DFT results

With r²SCANh, we obtain for BaPbHf2O6 (Amm2) a calculated largest gap near EF of 4.974 eV and a calculated gap between the highest occupied and lowest unoccupied levels of 4.974 eV.

Calculations on tetragonal La2Y3SbO8I2 (#107) with DFT-PBEsol yield a formation energy per atom of -2.96 eV atom⁻¹.

With WC, we obtain for orthorhombic Sr3Sn2GeF18 (#71) a calculated VBM–CBM gap of 5.54 eV.

Calculations on a neutral Cu monovacancy in orthorhombic RhCuZn6 (#25) (calculated in a cell of 32 atoms) with DFT (r2SCAN) yield an average outward movement of the atoms coordinating the defect site of -0.017 Å and a maximum host-atom displacement of 0.097 Å.

With DFT-PBEsol, we obtain for tetragonal BiSbV2O8 (#82) an effective mass of electrons of 0.97 m_0.

With DFT-PBEsol, we obtain for a neutral Ag self-interstitial in tetragonal RbAgI2 (#119) (36-atom cell, μi = μi(pure element)) an E_f of 1.95 eV.

Calculations on tetragonal Nb4N5 (#87) with DFT-PBEsol yield a density of states within about 0.4 eV of the Fermi energy of 0.242 states/eV per atom.

Calculations on the (100) face of tetragonal Zn5SeTe4 (#119) (thickness t = 6.4 Å) with hybrid DFT (HSE06) yield a calculated direct band gap of 2.386 eV.

Calculations on monoclinic Sr3Ir2Ga4 (#12) with PET-OMat-S (machine-learned potential) (remark: without LO-TO splitting) yield a highest phonon wavenumber at q = 0 (without LO–TO splitting) of 226 1/cm.

With rev-vdW-DF2, we obtain for a neutral Al self-interstitial in orthorhombic La2Ir3CuAl4 (#21) (calculated in a cell of 30 atoms) a density of states within about 0.4 eV of the Fermi energy of 0.618 states/eV per atom.

With r²SCAN+rVV10, we obtain for tetragonal MnFe2Pt2Ni (#123) (remark: not the ground state) a density of states within about 0.4 eV of the Fermi energy of 0.600 states/eV per atom, a spin polarization near EF of -53.36 % and a maximum atom-resolved spin moment of 3.871 μ_B.

Calculations on Pt at the Cu position in chalcopyrite copper gallium diselenide (x_Pt = 25%) with hybrid DFT (HSE06) yield a calculated largest gap near EF of 0.400 eV and a calculated gap between the highest occupied and lowest unoccupied levels of 0.000 eV. In experiments on undoped CuGaSe2 (chalcopyrite, I-42d), the band gap is 1.7 eV.

With rev-vdW-DF2, we obtain for the (100) face of tetragonal YRh2B2C (#139) (thickness t = 7.5 Å) a density of states within about 0.2 eV of the Fermi energy of 0.357 states/eV per atom.

Calculations on the (111) face of cubic Sr2Ca6Ir (#225) (thickness t = 6.5 Å) with DFT-PBEsol yield a surface energy γ of 0.40 J/m².

With DFT-PBEsol, we obtain for Sn2TeSe (P4/mmm) (remark: doubtful: differences from other cells or methods may come from unequal k-meshes, smearings or other settings) an ω_max(Γ) of the simulation cell of 110.1 1/cm.

Calculations on a neutral single vacancy in rhombohedral gold (Au) (#166) (27-atom cell, μi = μi(pure element)) with HISS (remark: doubtful: it includes the strain energy of another functional's geometry) yield an E_f of 0.50 eV. As measured, Au (fcc, Fm-3m) has a vacancy formation energy of 0.98 eV.